* trigonal CaSn$_2$Te$_3$ [P$\bar{3}$m1, no. 164]: HISS theoretical smallest direct gap 1.083 eV